Crystal & Space group & System & Functional & Remark & Result \\
\hline
ordered Hf$_{0.5}$Zr$_{0.5}$O$_2$ & Pc & defect pair of a H interstitial defect and a Mg atom occupying a Hf lattice site, total spin moment of 1 μB in the 0 charge state and 0 μB in the -1 charge state, with a metastable structure in the 0 charge state & DFT-r2SCAN & one charge is never the lowest (negative U); such values missed their lab check & ħω_eff, charge state q = 0, along the 0/-1 configuration coordinate 23 meV; relaxation energy in charge state -1, from the equilibrium geometry of charge state 0 1.50 eV; mean number of phonons emitted (Huang–Rhys factor) on relaxing in charge state -1 from the charge 0 geometry 44; ħω_eff, charge state q = -1, along the 0/-1 configuration coordinate 30 meV; luminescence band width at 0 K for capture of an electron by the defect with charge 0 0.60 eV \\
rutile SnO2 & P42/mnm & C on O's site, net spin 1 μB at charge +5 and 0 μB at charge +4, in a metastable form at charge +5 & DFT-r2SCAN & it has rearranged away from the named sites; one charge is never the lowest (negative U); the same atoms are lower as another defect; an unsure charge correction; one charge would lose its carrier to a band; such values missed their lab check & ħω_eff, charge state q = +5, along the +5/+4 configuration coordinate 23 meV; relaxation energy in charge state +4, from the equilibrium geometry of charge state +5 1.13 eV; mean number of phonons emitted (Huang–Rhys factor) on relaxing in charge state +4 from the charge +5 geometry 32; ħω_eff, charge state q = +4, along the +5/+4 configuration coordinate 29 meV; luminescence band width at 0 K for capture of an electron by the defect with charge +5 0.38 eV \\
HfSiO$_4$ & I4$_1$/amd & Si on the Hf site, spin state with total moment 1 μB for defect charge +1 and 0 μB for defect charge 0 & DFT-r2SCAN & the same atoms are lower as another defect; such values missed their lab check & ħω_eff, charge state q = +1, along the +1/0 configuration coordinate 27 meV; relaxation energy in charge state 0, from the equilibrium geometry of charge state +1 0.68 eV; mean number of phonons emitted (Huang–Rhys factor) on relaxing in charge state 0 from the charge +1 geometry 14; ħω_eff, charge state q = 0, along the +1/0 configuration coordinate 33 meV; luminescence band width at 0 K for capture of an electron by the defect with charge +1 0.49 eV \\
InGaZnO$_4$ & P2/m & defect pair of a F interstitial defect and a Mg atom occupying a Zn lattice site, ordered-cation model, N↑ − N↓ equivalent to 2 μB at q = +1 and 1 μB at q = 0, q = 0 not in its lowest-energy configuration but a metastable one & DFT-HSE06 & the same atoms are lower as another defect; the spin is unsure; such values missed their lab check & ħω_eff, charge state q = +1, along the +1/0 configuration coordinate 24 meV; relaxation energy in charge state 0, from the equilibrium geometry of charge state +1 1.44 eV; mean number of phonons emitted (Huang–Rhys factor) on relaxing in charge state 0 from the charge +1 geometry 44; ħω_eff, charge state q = 0, along the +1/0 configuration coordinate 29 meV \\
cubic In$_2$O$_3$ & - & defect pair of a missing In atom and a Ti atom occupying an In lattice site, In sites: CN = 6 to O, d$_{avg}$ = 2.18 Å, and CN = 6 to O, d$_{avg}$ = 2.19 Å, M = 2 μB (q = +2), 1 μB (q = +1) & DFT-HSE06 & the same atoms are lower as another defect; such values missed their lab check & ħω_eff, charge state q = +2, along the +2/+1 configuration coordinate 27 meV; relaxation energy in charge state +1, from the equilibrium geometry of charge state +2 1.09 eV; mean number of phonons emitted (Huang–Rhys factor) on relaxing in charge state +1 from the charge +2 geometry 31; ħω_eff, charge state q = +1, along the +2/+1 configuration coordinate 31 meV; luminescence band width at 0 K for capture of an electron by the defect with charge +2 0.48 eV \\
anatase TiO2 & I41/amd & Sc on Ti's site, net spin 1 μB at charge 0 and 0 μB at charge -1 & DFT-r2SCAN & the same atoms are lower as another defect; such values missed their lab check & ħω_eff, charge state q = 0, along the 0/-1 configuration coordinate 34 meV; relaxation energy in charge state -1, from the equilibrium geometry of charge state 0 1.16 eV; mean number of phonons emitted (Huang–Rhys factor) on relaxing in charge state -1 from the charge 0 geometry 24; ħω_eff, charge state q = -1, along the 0/-1 configuration coordinate 43 meV; luminescence band width at 0 K for capture of an electron by the defect with charge 0 0.60 eV \\
diamond cubic Si & Fd-3m & interstitial Pt, net spin 1 μB at charge +1 and 0 μB at charge 0 & DFT-HSE06 & such values missed their lab check & ħω_eff, charge state q = +1, along the +1/0 configuration coordinate 25 meV; relaxation energy in charge state 0, from the equilibrium geometry of charge state +1 0.11 eV; mean number of phonons emitted (Huang–Rhys factor) on relaxing in charge state 0 from the charge +1 geometry 4.4; ħω_eff, charge state q = 0, along the +1/0 configuration coordinate 24 meV; luminescence band width at 0 K for capture of an electron by the defect with charge +1 0.13 eV \\
Ge & - & defect pair of a substitutional P atom and a substitutional Bi atom, spin state with total moment 1 μB for defect charge +1 and 0 μB for defect charge 0 & DFT-r2SCAN & one charge is never the lowest (negative U); it has rearranged away from the named sites; one vibration describes it poorly; such values missed their lab check & ħω_eff, charge state q = +1, along the +1/0 configuration coordinate 13 meV; ħω_eff, charge state q = 0, along the +1/0 configuration coordinate 14 meV \\
GaN & - & defect pair of a Mg atom occupying a Ga lattice site and a Be atom occupying a Ga lattice site, spin state with total moment 0 μB for defect charge 0 and 1 μB for defect charge -1 & HISS & one charge is never the lowest (negative U); the spin is unsure; one vibration describes it poorly; such values missed their lab check & ħω_eff, charge state q = 0, along the 0/-1 configuration coordinate 58 meV; ħω_eff, charge state q = -1, along the 0/-1 configuration coordinate 57 meV \\
zinc-blende ZnSe & F-43m & vacancy of Se, net spin 1 μB at charge +1 and 0 μB at charge 0 & DFT-HSE06 & one charge is never the lowest (negative U); one vibration describes it poorly; such values missed their lab check & ħω_eff, charge state q = +1, along the +1/0 configuration coordinate 8 meV; mean number of phonons emitted (Huang–Rhys factor) on relaxing in charge state 0 from the charge +1 geometry 95; ħω_eff, charge state q = 0, along the +1/0 configuration coordinate 13 meV \\
β-Si$_3$N$_4$ & - & defect pair of a missing N atom and a C atom occupying a Si lattice site, N site type: 3 × Si at mean 1.73 Å, spin polarization 1 μB at q = +2 and 0 μB at q = +1 & DFT-r2SCAN & one charge is never the lowest (negative U); one charge would lose its carrier to a band; such values missed their lab check & ħω_eff, charge state q = +2, along the +2/+1 configuration coordinate 33 meV; relaxation energy in charge state +1, from the equilibrium geometry of charge state +2 1.63 eV; mean number of phonons emitted (Huang–Rhys factor) on relaxing in charge state +1 from the charge +2 geometry 32; ħω_eff, charge state q = +1, along the +2/+1 configuration coordinate 46 meV; luminescence band width at 0 K for capture of an electron by the defect with charge +2 0.65 eV \\
InP & - & Pd atom occupying an In lattice site, spin state with total moment 2 μB for defect charge +1 and 3 μB for defect charge 0 & HISS & the same atoms are lower as another defect; the spin is unsure; such values missed their lab check & ħω_eff, charge state q = +1, along the +1/0 configuration coordinate 15 meV; relaxation energy in charge state 0, from the equilibrium geometry of charge state +1 0.17 eV; mean number of phonons emitted (Huang–Rhys factor) on relaxing in charge state 0 from the charge +1 geometry 8.8; ħω_eff, charge state q = 0, along the +1/0 configuration coordinate 17 meV; luminescence band width at 0 K for capture of an electron by the defect with charge +1 0.15 eV \\
bixbyite Y$_2$O$_3$ & - & native O interstitial, spin state with total moment 1 μB for defect charge +1 and 0 μB for defect charge 0 & DFT-HSE06 & such values missed their lab check & ħω_eff, charge state q = +1, along the +1/0 configuration coordinate 26 meV; relaxation energy in charge state 0, from the equilibrium geometry of charge state +1 1.61 eV; mean number of phonons emitted (Huang–Rhys factor) on relaxing in charge state 0 from the charge +1 geometry 45; ħω_eff, charge state q = 0, along the +1/0 configuration coordinate 32 meV; luminescence band width at 0 K for capture of an electron by the defect with charge +1 0.53 eV \\
MgO & Fm-3m & Na on Mg's site, net spin 1 μB at charge 0 and 0 μB at charge -1 & DFT-HSE06 & such values missed their lab check & ħω_eff, charge state q = 0, along the 0/-1 configuration coordinate 44 meV; relaxation energy in charge state -1, from the equilibrium geometry of charge state 0 1.06 eV; mean number of phonons emitted (Huang–Rhys factor) on relaxing in charge state -1 from the charge 0 geometry 15; ħω_eff, charge state q = -1, along the 0/-1 configuration coordinate 64 meV; luminescence band width at 0 K for capture of an electron by the defect with charge 0 0.71 eV \\
α-Al$_2$O$_3$ & R$\bar{3}$c & C atom occupying an Al lattice site, spin state with total moment 1 μB for defect charge +2 and 0 μB for defect charge +1 & DFT-HSE06 & such values missed their lab check & ħω_eff, charge state q = +2, along the +2/+1 configuration coordinate 57 meV; relaxation energy in charge state +1, from the equilibrium geometry of charge state +2 1.51 eV; mean number of phonons emitted (Huang–Rhys factor) on relaxing in charge state +1 from the charge +2 geometry 21; ħω_eff, charge state q = +1, along the +2/+1 configuration coordinate 63 meV; luminescence band width at 0 K for capture of an electron by the defect with charge +2 0.80 eV \\
alpha-quartz SiO$_2$ & - & defect pair of a missing O atom and a Mg atom occupying a Si lattice site, total spin moment of 0 μB in the +2 charge state and 1 μB in the +1 charge state, with a metastable structure in the +1 charge state & DFT-r2SCAN & it has rearranged away from the named sites; an unsure charge correction; one vibration describes it poorly; such values missed their lab check & ħω_eff, charge state q = +2, along the +2/+1 configuration coordinate 40 meV; mean number of phonons emitted (Huang–Rhys factor) on relaxing in charge state +1 from the charge +2 geometry 190; ħω_eff, charge state q = +1, along the +2/+1 configuration coordinate 22 meV; luminescence band width at 0 K for capture of an electron by the defect with charge +2 0.78 eV \\
wurtzite ZnO & P63mc & As on Zn's site, net spin 1 μB at charge +2 and 0 μB at charge +1 & DFT-r2SCAN & one charge is never the lowest (negative U); one vibration describes it poorly; such values missed their lab check & ħω_eff, charge state q = +2, along the +2/+1 configuration coordinate 36 meV; ħω_eff, charge state q = +1, along the +2/+1 configuration coordinate 25 meV \\
AlN & - & defect pair of a missing Al atom and a Si atom occupying an Al lattice site, total spin moment of 2 μB in the +2 charge state and 3 μB in the +1 charge state, with a metastable structure in the +2 charge state & DFT-r2SCAN & may be a broken-symmetry spin state; the spin is unsure; the pair isn't bound at some charges; one charge would lose its carrier to a band; such values missed their lab check & ħω_eff, charge state q = +2, along the +2/+1 configuration coordinate 53 meV; relaxation energy in charge state +1, from the equilibrium geometry of charge state +2 0.49 eV; mean number of phonons emitted (Huang–Rhys factor) on relaxing in charge state +1 from the charge +2 geometry 7.5; ħω_eff, charge state q = +1, along the +2/+1 configuration coordinate 51 meV; luminescence band width at 0 K for capture of an electron by the defect with charge +2 0.43 eV \\
beta-Ga2O3 & C2/m & Na on Ga's site, on the Ga site with 6 O neighbours at a mean 2.00 Å, net spin 2 μB at charge +2 and 1 μB at charge +1 & DFT-r2SCAN & one charge would lose its carrier to a band; such values missed their lab check & ħω_eff, charge state q = +2, along the +2/+1 configuration coordinate 26 meV; relaxation energy in charge state +1, from the equilibrium geometry of charge state +2 0.72 eV; mean number of phonons emitted (Huang–Rhys factor) on relaxing in charge state +1 from the charge +2 geometry 19; ħω_eff, charge state q = +1, along the +2/+1 configuration coordinate 28 meV; luminescence band width at 0 K for capture of an electron by the defect with charge +2 0.47 eV \\